Computed values

diamond-cubic Ge (Fd-3m), Al on Ge's site next to B on Ge's site by r2SCAN → E_rel (lowest found at r = 4.01 Å, q = -2, zero at the nearest pair) -0.01 eV, E_rel (lowest found at r = 4.71 Å, q = -2, zero at the nearest pair) -0.01 eV, E_rel (lowest found at r = 5.68 Å, q = -2, zero at the nearest pair) -0.06 eV
Na2AuSb (Cmcm), Ba on Au's site, in the growth that favours it most by r²SCAN+rVV10 with HSE06 band edges (remark: further charges may be stable) → formation energy for EF in the middle of the band gap 2.11 eV
CaZnSbF (P4/nmm), (102) surface, ending in ZnF over Sb by r2SCAN → calculated electronic band gap of the surface 0.17 eV
Cs2TeI6 (Fm-3m), Ba on Cs's site, in equilibrium with the phases into which the crystal would decompose by r²SCAN+rVV10 with HSE06 band edges (remark: further charges may be stable) → energy of formation for net charge +1 with the electron chemical potential at the VBM -0.10 eV, energy of formation for net charge 0 with the electron chemical potential at the VBM 1.34 eV, energy of formation for net charge -1 with the electron chemical potential at the VBM 3.60 eV
MgCN2 (magnesium cyanamide) (P6_3/mmc), (10-10) surface, top layer CN2, then 2 Mg by r2SCAN → shift of the outer C atoms toward the vacuum, relative to the slab midplane -0.03 Å, shift of the outer N atoms toward the vacuum, relative to the slab midplane -0.06 Å
Pd2AuF6 (C2/m) by r²SCAN+rVV10 → repeat distance per layer in the bulk 3.05 Å, minimum interlayer atom–atom distance 2.85 Å
CaGa2Se4 (calcium selenogallate) (Fddd), Ga vacancy (VGa), 32h site at (0.08, 0.3, 0.25) by r²SCAN with HSE06 band edges (remark: further charges may be stable) → ZPL energy for electron capture by the -2 charge state 1.19 eV, dFC (electron capture, initial charge state -2) 0.48 eV, mean phonon energy ħω for electron capture at q = -2 21 meV, lower bound to the Huang-Rhys S factor for electron capture at a centre in charge state -2 23.1, classical electron capture barrier for charge state -2 0.26 eV, peak photon energy emitted if electron capture by the -2 charge state is radiative 0.71 eV
Cd(NO3)(OH)·H2O (Pbca) by HSE06 → calculated electronic band gap of a single layer 5.42 eV
PdTe2O5(11-2) surface (C2/c), top layer O, then O and O, from the bulk band edges by r²SCAN+rVV10 → CBM depth below vacuum 3.41 eV
Ga1.5B0.5Se3 (Cc), random alloy by r2SCAN → cell volume per atom 23.1 Å³/atom
CdGeAsP(010) surface (Cc), top layer P, then Ge, from the bulk band edges by HSE06 → CBM depth below vacuum 4.30 eV
Hf2N2S (Immm), P incorporated on the S sublattice (PS), in the growth regime where the defect forms most readily by r²SCAN with HSE06 band edges → formation energy for EF in the middle of the band gap 0.31 eV
Gd3RuO7(101) surface (Cmcm), top layer a half layer of O, then O and O, from the bulk band edges by HSE06 → CBM depth below vacuum 4.64 eV
Sr2Al2O5 (Ima2), interstitial O, in the growth that favours it most by r²SCAN with HSE06 band edges (remark: further charges may be stable) → energy of formation for net charge -1 with the electron chemical potential at the VBM 1.88 eV, energy of formation for net charge -2 with the electron chemical potential at the VBM 3.46 eV
CaGeI4 (C2/m) by r²SCAN+rVV10 → electron affinity EEA of the free-standing monolayer 3.51 eV, layer thickness d (between outermost atomic centres) 3.54 Å, layer strain upon isolation from the bulk 0.0 %, repeat distance per layer in the bulk 6.92 Å, minimum interlayer atom–atom distance 4.19 Å
TlPrMo2O8(112) surface (P4/nnc), top layer O, then O, from the bulk band edges by r2SCAN (remark: 4f levels left out) → CBM depth below vacuum 3.39 eV